1. KLiS (P4/nmm), (100) surface, 12.8 Å film: r²SCAN+rVV10 calculated band gap 2.96 eV